First-principles data

Crystal & System & Theory & Remark & Harmonic free energy of adsorption at 10 Pa (200 °C) [eV] & Harmonic free energy of adsorption at 10 Pa (300 °C) [eV] & Harmonic free energy of adsorption at 10 Pa (400 °C) [eV] \\
\hline
Al(N(CH3)2)2(dmap) adsorbed on Al-terminated NiAl(100) & dmap: 1-dimethylamino-2-propoxide & optB88-vdW//rev-vdW-DF2 & the same calculation in rev-vdW-DF2 missed its lab check on binding energies & -1.82 & -1.48 & -1.15 \\
CH$_2$NH on Al/Cu-terminated η2-CuAl(001) (axis setting b < c < a) & - & r²SCAN+rVV10//rev-vdW-DF2 & the same calculation in rev-vdW-DF2 missed its lab check on binding energies & -0.85 & -0.58 & -0.31 \\
POF$_3$/Rh(100) & - & r²SCAN+rVV10//rev-vdW-DF2 & the same calculation in rev-vdW-DF2 missed its lab check on binding energies & 0.18 & 0.44 & 0.68 \\
AlH3(N(CH3)3) adsorbed on Al-terminated D023-ZrAl3(110) & - & r²SCAN+rVV10//rev-vdW-DF2 & the same calculation in rev-vdW-DF2 missed its lab check on binding energies; some starts fell apart, so it may be short-lived & -0.61 & -0.33 & -0.06 \\
Al(C2H5)F2 adsorbed on Al/Ru-terminated RuAl(110) & - & RPBE//rev-vdW-DF2 & the same calculation in rev-vdW-DF2 missed its lab check on binding energies & 0.71 & 1.00 & 1.29 \\
Si(CH3)3(OC(CH3)(CHC(CH3)(O))) adsorbed on Pt(111) & - & optB88-vdW//rev-vdW-DF2 & the same calculation in rev-vdW-DF2 missed its lab check on binding energies & -0.34 & -0.01 & 0.31 \\
SiCl$_3$I on the mixed cobalt/silicon-terminated CoSi$_2$ (110) surface & - & rev-vdW-DF2 & this method missed its lab check on binding energies & 0.58 & 0.83 & 1.08 \\
Mo(C$_6$H$_6$)$_2$ on Si-terminated Mo$_5$Si$_3$(110) & - & optB88-vdW//rev-vdW-DF2 & the same calculation in rev-vdW-DF2 missed its lab check on binding energies & 0.07 & 0.31 & 0.55 \\
Al(acac)I2 adsorbed on Al/Cu-terminated θ-CuAl2(101) & acac: acetylacetonate & r²SCAN+rVV10//rev-vdW-DF2 & the same calculation in rev-vdW-DF2 missed its lab check on binding energies; some starts fell apart, so it may be short-lived & 0.30 & 0.62 & 0.95 \\